First-principles data

bare W(110) versus amorphous Si3N4 with 4.3 NH2 and 4.3 NH per nm², initial uptake of MoCl5 after the inhibitor (dimethylamino)dimethyl(octyl)silane (100 Pa; a layer with a one-molecule gap in each cell wherever it stays), precursor at 10 Pa
functional: transition-state theory on rev-vdW-DF2//r2SCAN+rVV10 (no better than guessing on published processes)
remark: this method missed its lab check on sticking probabilities; first steps on ideal surfaces, not a film's selectivity; one patch of a glass that a learned potential made; the slab has a lower form; this approach missed its lab check on selectivity; uptake on Si3N4 may be too high; uptake on W(110) may be too high
log10 of the ratio of the uptake rate on W(110) to that on Si3N4 at 250 °C: 0.0
log10 of the ratio of the uptake rate on W(110) to that on Si3N4 at 400 °C: 0.5